DFT results

C4 O4 Zn1 (C2/m); G0W0 with the Bethe-Salpeter equation (from r²SCAN); lowest direct excitonic transition energy from G₀W₀ and the Bethe–Salpeter equation 2.79 eV; calculated excitonic binding energy entering the optical bandgap 1.56 eV
Cu1 Ge1 Sm1 (P6₃/mmc); r2SCAN; density ρ 7.90 g cm⁻³; energy relative to the most stable decomposition products -66 meV atom⁻¹; DOS at EF 0.30 per eV per atom